DFT results

1. LuBiO3(1 0 0) slab (Pnma), 9.1 Å film: HISS+SOC E_vac − E_CBM 3.05 eV
2. CsRbO(11-20) slab (R3m), 8.2 Å film: PBEsol E_vac − E_CBM 1.37 eV
3. CoPTe (Pca21), (010) surface, 11.6 Å film: TM E_vac − E_CBM 4.52 eV
4. Ga3Al2P5(1 0 0) slab (C2), 17.2 Å film: HISS E_vac − E_CBM 3.29 eV
5. ScAgF4(0 1 0) slab (P21/c), 7.8 Å film: HISS E_vac − E_CBM 3.21 eV
6. VAlO3(0 0 1) slab (P21/m), 14.0 Å film: r2SCAN (remark: not the ground state) E_vac − E_CBM 5.03 eV
7. Hf4TiSSe9, sheet: HISS E_vac − E_CBM 4.98 eV
8. Ga2Al3P5 (R3m), (11-20) surface, 5.8 Å film: HSE06 E_vac − E_CBM 4.89 eV
9. LuAP (LuAlO3) (Pnma), (0 0 1) facet, 5.1 Å film: HSE06 E_vac − E_CBM 1.90 eV
10. Rb2SiH5F(1 0 0) slab (I4mm), 11.4 Å film: HLE17 E_vac − E_CBM 1.75 eV
11. platinum disulfide (PtS2) (R-3m), two-dimensional crystal, 1 layer: rev-vdW-DF2 E_vac − E_CBM 4.80 eV
12. PtTeCl2 (P-1), two-dimensional crystal, 1 layer: rVV10 E_vac − E_CBM 5.64 eV
13. In5Cl3I2(1 0 0) slab (C2/m), 12.7 Å film: r2SCAN E_vac − E_CBM 3.13 eV
14. Sr2CaP4(0 1 0) slab (Fdd2), 8.6 Å film: HSE06 E_vac − E_CBM 1.81 eV
15. zinc metasilicate (ZnSiO3) (R3m), (11-20) facet, 6.3 Å film: PBEsol E_vac − E_CBM 3.74 eV
16. Na2AgCl3(0 0 1) slab (Immm), 11.7 Å film: HSE06 E_vac − E_CBM 2.07 eV